First-principles data

We ran r2SCAN meta-GGA on bcc iron in No. 229 (under biaxial strain of -3% in the (001) plane) and found that its net magnetization is 2.59 μB per atom. When unstrained Fe (Im-3m) is measured, the saturation moment per atom is 2.2 μB (bulk).
We ran PBE+U on rhombohedral tin zinc oxide (SnZnO₂) in No. 166 and found that its calculated band gap is 0.17 eV.